Within GGA-PBEsol, a neutral Ga vacancy in Sr2AgGa (P4/mmm) (32-atom cell) is found to have a near-Fermi-level density of states (DOS, window half-width ≈ 0.4 eV) of 0.687 states/eV per atom.
A (10-10)-oriented film of La$_3$CoAl$_3$Si$_2$ (~12 Å thick, indexed on the ordered crystal's axes, outermost La replaced by Lu) was studied in HSE, where its work function φ equals 3.5 eV.
The (1 0 0) face of tetragonal CaPd$_4$Bi$_2$ (No. 136) (4.0 Å thick film) was studied in r²SCAN, where its work function φ equals 4.4 eV.
Pb$_{Ge}$ in monoclinic BaSrGeSe$_4$ (No. 11) (sublattice concentration 1/4) was studied in r²SCAN, where its ΔE$_{sub}$ equals 1.1 eV.
Within r²SCAN, rhombohedral LaFe$_2$Si (No. 166) is found to have an a-axis length of 4.103 Å, a c of 15.49 Å, a ρ$_{calc}$ of 6.150 g/cm³, an average nearest-neighbor distance ⟨d$_{NN}$⟩ of 2.510 Å and a minimum interatomic distance of 2.387 Å.
Within r2SCAN+D3(BJ), Se substituting for Cl in Rb2WF4Cl2 (C2/m) (1 in 8) is found to have a near-Fermi-level density of states (DOS, window half-width ≈ 0.4 eV) of 0.668 states/eV per atom.
Mg$_{Au}^{×}$ in monoclinic KMgAuSe$_2$ (No. 13) (30-site supercell, all Δμ = 0 relative to the elemental phases) was studied in vdW-DF2 (remark: doubtful: it includes the strain energy of another functional's geometry), where its ΔE$_f$ equals -0.8 eV.
Ca$_{Sr}$ (3-fold site) in orthorhombic Sr$_5$Pd$_2$In (No. 69) (sublattice concentration 1/20) was studied in HSE, where its ΔE$_{sub}$ equals 0.0 eV.
Within PET-MAD-S 1.6 (machine-learned potential), tetragonal Rb$_2$CdF$_4$ (No. 139) is found to have an atomic volume of 19 A^3/atom.
Ca5Cu2Cd (I4/mcm) was studied in r2SCAN+D3(BJ)-ATM+SOC, where its near-Fermi-level density of states (DOS, window half-width ≈ 0.4 eV) equals 0.654 states/eV per atom.
Within LDA, N$_{S}$ in rhombohedral Zr$_2$PS$_2$ (No. 166) (sublattice concentration 1/14) is found to have a near-Fermi-level density of states (DOS, window half-width ≈ 0.4 eV) of 0.266 states/eV per atom.
Within r²SCAN, Cu$_{Ag}$ in orthorhombic Y$_5$Rh$_2$Ag (No. 69) (sublattice concentration 1/4) is found to have an a-axis length of 10.79 Å, a b of 10.80 Å, a c of 13.54 Å, an average of the 10 shortest interatomic distances from the doping site of 3.241 Å and a ΔV$_{atom}$/V$_{atom}$ of -0.738 %.
Within r2SCAN+SOC, Sc$_{Pt}^{×}$ in rhombohedral Sc$_4$IrPt$_2$Zn (No. 166) (32-site supercell, all Δμ = 0 relative to the elemental phases) is found to have a ΔE$_f$ of 3.3 eV.
monoclinic ordered Zr$_{0.5}$Ti$_{0.5}$Ag$_4$ (No. 12) was studied in HSE, where its atomic volume equals 18 A^3/atom.
C substituting for S in 1T-NbS2 (P-3m1) (2.78% C) was studied in optB88-vdW (remark: doubtful: the cells may differ in a second way, such as a distortion that only some of them made, so their differences needn't come from the stated change), where its near-Fermi-level density of states (DOS, window half-width ≈ 0.4 eV) equals 0.484 states/eV per atom.
Within ωB97X, S$_{O}$ (3-fold site) in rhombohedral MgNi$_4$O$_8$ (No. 166) (sublattice concentration 1/16) (remark: not the ground state) is found to have a calculated largest eigenvalue gap in the neighborhood of the Fermi level of 6.616 eV, a calculated gap between the highest occupied and lowest unoccupied levels of 6.616 eV, a net spin magnetization integrated over the cell of 4 μ_B and a largest atomic spin magnetic moment of 1.717 μ_B.